Computed values

| Formula | System | Theory | Remark | Result |
|---|---|---|---|---|
| native oxide of molybdenum, modeled as amorphous MoO3 with 4.1 OH per nm² | reaction Ru(tmm)(CO)3 → Ru(tmm)(CO)2* + CO (Ru(tmm)(CO)3 = tricarbonyl(trimethylenemethane)ruthenium) at a full inhibitor layer of pyridine (bound by pyridine → C5H4N* + H*; 2.0 per nm²), 1.46 nm² cell | rev-vdW-DF2//r²SCAN+rVV10 | not checked against measurements; its electronic state is in doubt; one patch of a glass that a learned potential made | ΔE_TS (vs. separated reactants) 0.93 eV; ΔE_TS, inhibited minus uninhibited surface, each at its best site 0.07 eV; ΔE_r for forming the adsorbed products from the non-interacting reactants 0.65 eV; ΔE_rxn (separated reactants → separated products) 0.99 eV |
| clean molybdenum (110) surface | reaction [C12H28NSi]* + MoCl5 → Cl* + [C12H28NSi]MoCl4* at a full inhibitor layer of (dimethylamino)dimethyl(octyl)silane (bound by SiMe2(nOct)(NMe2) → SiC12H28N* + ½ H2; 2.6 per nm²), 1.54 nm² cell | optB88-vdW//r²SCAN+rVV10 | not checked against measurements; from a constrained structure, not a true saddle; the top may be a constrained point on the way into the layer | ΔE_TS (vs. separated reactants) -0.45 eV |